Calculated properties

r2SCAN+rVV10 run on Fr2SbH (space group I4mm) finished: bulk modulus K = 10 GPa
r2SCAN+U+rVV10 run on Al2 Br8 Fe1 (space group C2/m) finished: calculated density = 3.75 g/cm³, ΔE vs. competing phases = 4 meV atom⁻¹